Task: estimate the HISS result for a Sn$_2$AuSb(11-20) slab (R-3m, rhombohedral) (t$_{film}$ = 6.3 Å).
Answer: calculated energy gap 0.0 eV